{"compound": "Co4Mn2BaGe2", "space_group": "#123", "method": "DFT (r2SCAN)", "density ρ [g cm⁻³]": 6.93, "decomposition energy ΔEd (compound minus competing phases) [meV per atom]": 162, "cohesive energy [eV atom⁻¹]": 4.07, "D(EF) [per eV per atom]": 0.51}